We ran HSE06 on PtI3 [P321, no. 150] and found that its density of states within about 0.4 eV of the Fermi level is 0.401 states/eV per atom.
We ran r2SCAN on WMoCuAl9 [P312] and found that its density of states within about 0.4 eV of the Fermi level is 0.450 states/eV per atom.
When Ga replacing Al in CrPt2Al [P4/mmm, no. 123] (25% Ga-doped) is calculated with LDA, the density of states within about 0.4 eV of the Fermi level is 0.652 states/eV per atom, the spin polarisation near the Fermi level is 41.20 %, the net spin moment of the cell is 14.05 μB and the largest spin moment on one atom is 2.825 μB.
When NbO [Pm-3m, no. 221] is calculated with LDA, the density of states within about 0.4 eV of the Fermi level is 0.411 states/eV per atom.